{"formula": "PtZn3", "case": "thin film exposing the (100) face, approx. thickness 8 Å, Pd instead of the outermost Pt", "xc": "r²SCAN", "remark": "doubtful", "density of states within about 0.2 eV of the Fermi energy [states/eV per atom]": 0.258}
{"formula": "SrRh2Bi2", "sg": "P2_1/m", "case": "(100) slab, thickness t = 9.6 Å", "xc": "HSE06", "density of states within about 0.2 eV of the Fermi energy [states/eV per atom]": 0.402}
{"formula": "Fe3Ir8", "case": "(100) film, about 8 Å thick ({510} on the underlying cubic axes), with Pt for the outermost Ir", "xc": "HSE06", "density of states within about 0.2 eV of the Fermi energy [states/eV per atom]": 0.545, "spin polarisation in the vicinity of the Fermi level [%]": -4.58, "largest atomic spin magnetic moment [μB]": 3.648}
{"formula": "Sr2Ir", "case": "thin film exposing the (110) face, roughly 8 angstroms thick", "xc": "HSE06", "density of states within about 0.2 eV of the Fermi energy [states/eV per atom]": 0.638}